With r2SCAN, we obtain for USb2 (space group P4/nmm) (+1.5% uniaxial strain along [110]) an electronic density of states near the Fermi level (within about 0.4 eV) of 0.819 states/eV per atom and a largest local magnetic moment (spin contribution) of 2.102 μ_B. When unstrained USb2 (ZrSiS type, P4/nmm) is measured, the ordered moment is 1.9 μB (for U). Calculations on Hf2Sc3N4 (space group No. 166) (-0.5% uniaxial strain along [0001]) with r²SCAN+D3(BJ)-ATM yield a volume of 12.8 Å³/atom. Calculations on Hf6CoS2 (space group P-62m) with PBEsol+DMFT yield a largest persistent d-electron local moment in the paramagnet of 0.111 μ_B, a largest instantaneous d-shell magnetic moment of 1.437 μ_B and a quasiparticle mass enhancement factor m*/mb of 1.045. With r2SCAN, we obtain for MnLa2CaO6 (space group No. 148) a volume of 13.0 Å³/atom. With HSE06+BSE, we obtain for CdZnMg2O4 (space group No. 12) (on the lattice of Mg2ZnGeO4) a reflectance R at λ = 589 nm of 12.07 % and an optical constant n at 589 nm of 2.065. Calculations on ScBN2 (space group Pmma) with r2SCAN yield a CBM effective mass of 0.33 m_e. Calculations on Ag3Cl5 (space group No. 12) with TPSS (remark: doubtful: it includes the strain energy of another functional's geometry) yield a heat of formation of -0.36 eV/atom. Calculations on Bi4S3 (space group No. 166) with r²SCAN-L yield an electronic density of states near the Fermi level (within about 0.4 eV) of 0.150 states/eV per atom. With HSE06+BSE, we obtain for Mg3Sr2BaO6 (space group No. 5) (+4.5% shear strain between [100] and [010]) a BSE refractive index at 589 nm of 1.941. Calculations on cubic perovskite CaCsH3 with r2SCAN yield a CBM effective mass of 0.47 m_e. With HSE06, we obtain for Cd2InBiO6 (space group R3) a ρ of 8.057 g/cc, a mean nearest-neighbour distance of 2.130 angstrom, an a-axis lattice constant of 5.630 angstrom, a cell length c of 14.52 angstrom and a mean In-site bond distance (CN = 6) of 2.183 angstrom. With SCAN+rVV10, we obtain for MgHfSi2O7 (space group C2) a photon energy at which the absorption coefficient reaches 10 μm⁻¹ of 6.459 eV, a reflectance R at λ = 589 nm of 7.761 %, an optical constant n at 589 nm of 1.772, a k at 589 nm of 0.000, an optical constant n at 193 nm of 2.313 and a k at 193 nm of 0.123.